Computed values

Within HSE06, Si-site Zr next to O-site S in alpha-quartz SiO2 in P3221 (charge +1, spin 1/2, about C1 symmetry, nucleus: S with 1 Si at 2.13 Å and 1 Zr at 2.75 Å, part of the defect and with the most spin) is found to have a ³³S NQCC of -39.7 MHz, a nuclear quadrupole coupling asymmetry η of 0.77, a site spin magnetisation (Voronoi-cell integration) of 0.873 electrons, a s-orbital spin population in the atom's PAW sphere of 0.017 electrons, an atomic p spin population ρp (PAW sphere) of 0.523 electrons and a d-orbital spin population in the atom's PAW sphere of 0.001 electrons.